At the PBEsol+D3(BJ) level, Li5PS [P4/mmm] shows an electron effective mass of 0.52 m_0. At the r²SCAN level, La2Hf2O5Se2 [I4/mmm] (under biaxial strain of +1.5% in the (001) plane) shows an electron effective mass of 0.64 m_0. According to HSE, BaPdS2 [Cmcm] (under biaxial strain of -2% in the (001) plane) has an electron effective mass of 0.52 m_0. According to rVV10, SnPt2S3Se3 [P3m1] (ε_biax = -2.4% in the (0001) plane, all other strains zero) (remark: doubtful: the gap is so narrow that the bands may be inverted) has an electron effective mass of 0.47 m_0. At the r²SCAN level, ScInO3 [P2/m] shows an electron effective mass of 0.56 m_0. At the r2SCAN+D3(BJ) level, C9H5F3MoO3 [P1] (remark: doubtful) shows an electron effective mass of 8.81 m_0. At the v2-sregTM level, BaAsO3 [Fm-3m] shows an electron effective mass of 0.26 m_0. According to r²SCAN, InAl5B2N8 [P3m1] has an electron effective mass of 0.71 m_0.